Q: What does r2SCAN+rVV10 give for freestanding 1T-ZrSe2 monolayer with one Ti adatom (remark: depends on the cell's size; not checked against measurements)?
A: The formation energy when neutral (from hcp Ti) is 0.48 eV.

Task: estimate the ωB97X-D3(BJ) result for gaseous CFClI2⁺ (doublet, rearranged, cation of: chlorofluorodiiodomethane).
Answer: C-F distance 1.318 Å, C-Cl distance 1.706 Å and shortest C-I distance 2.149 Å